DFT results

Ti4Pd3PtGe4 (P-43m) by DFT-r2SCAN (remark: doubtful) → static ε$_{r}$ 24.3
NbNaS$_{3}$ (R$\bar{3}$) by vdW-DF-cx → G$_{VRH}$ 14.80 GPa, isotropic Young's modulus in the Voigt–Reuss–Hill (VRH) scheme 38.99 GPa, single-crystal elastic constant C11 84.07 GPa, single-crystal elastic constant C12 48.03 GPa, single-crystal elastic constant C13 15.30 GPa
YTiCu2 (P4/mmm) by PBEsol+DMFT → max. long-lived d moment (PM state) 0.472 μB, max. d-shell μ$_{inst}$ 1.721 μB, m*/m$_{band}$ 1.235
Sn$_{2}$Ge$_{2}$SSe$_{3}$ (R3m) by MACE-MPA-0 (machine-learned potential) → V/N 25.1 A^3/atom
wurtzite AlSb (P6$_{3}$mc), -1.5% biaxial strain parallel to (0001) by DFT (LDA) → strain energy 5.252 meV per atom, average in-plane stress (tensile positive) -1.978 GPa
MgScNO (P4/mmm), at 2.5 GPa by GLLB-SC → computed E$_{gap}$ 2.52 eV
CrSnO2 (P63/mmc) by DFT-HSE06 → bulk elastic modulus 152 GPa
GaIn$_{6}$AlN$_{8}$ (P3m1) by DFT-HSE06 → computed E$_{gap}$ 1.09 eV
ordered Zr$_{0.5}$Ti$_{0.5}$Al$_{3}$ (P4/mmm) by DFT-PBEsol → G$_{VRH}$ 72.84 GPa, isotropic Young's modulus in the Voigt–Reuss–Hill (VRH) scheme 179.1 GPa, single-crystal elastic constant C11 192.4 GPa, single-crystal elastic constant C12 70.99 GPa, single-crystal elastic constant C13 68.73 GPa, single-crystal elastic constant C33 191.7 GPa
Sn$_{3}$ScC$_{3}$N (Pm) by DFT-r2SCAN → lowest ω$_{opt}$(Γ) (< 0 if imaginary) 96.08 cm⁻¹
Ga$_{2}$SrH$_{2}$ (P$\bar{3}$m1) by r²SCAN-L → mean density of states in a window of roughly ±0.2 eV centred on E$_{F}$ 0.038 states/eV per atom
2H-NbSe$_{2}$, applied [1$\bar{1}$00]–[0001] shear of +4.5% by DFT-r2SCAN → mean density of states in a window of roughly ±0.2 eV centred on E$_{F}$ 0.925 states/eV per atom
Sn$_{3}$La$_{6}$O$_{2}$ (I4/mmm) by TM → mean density of states in a window of roughly ±0.4 eV centred on E$_{F}$ 0.560 states/eV per atom
Ag4Sn2S2Te3Se (P1) by DFT-r2SCAN → formation energy -0.22 eV/atom
rhombohedral GaF$_{3}$ by DFT-PBEsol (remark: doubtful) → Poisson's ratio from the Hill-averaged bulk and shear moduli 0.074
Co$_{4}$MnSc (F$\bar{4}$3m) by DFT-r2SCAN → formation energy -0.27 eV/atom
ordered GeS$_{0.5}$Se$_{1.5}$ (Pmn2$_{1}$) by rVV10 → formation energy -0.12 eV/atom
Ti$_{5}$Te (Cmmm), 16 GPa by SG4 → mean density of states in a window of roughly ±0.2 eV centred on E$_{F}$ 1.300 states/eV per atom
GaCdAsSe (R3m) by HISS+SOC → computed E$_{gap}$ 1.32 eV
Al$_{2}$S$_{2}$Te (I4$_{1}$md), with the lattice vectors of Ga$_{2}$S$_{2}$Te by WC → computed smallest direct gap 2.610 eV
AlCuRu$_{2}$ (P4mm) by DFT-PBEsol → bulk elastic modulus 222 GPa
ScCsO$_{2}$ (P6$_{3}$/mmc) by MACE-MPA-0 (machine-learned potential) → bulk elastic modulus 92 GPa
Al$_{2}$B$_{3}$N$_{5}$ (R3m), 5 GPa by LAK → V/N 7.6 A^3/atom
Hf$_{2}$Mg$_{2}$AsP$_{3}$ (Pm), 1.5 GPa by DFT-HSE06 → V/N 18.8 A^3/atom